First-principles data

* PtCu (Pm-3m): LDA calculated bandgap energy 0.00 eV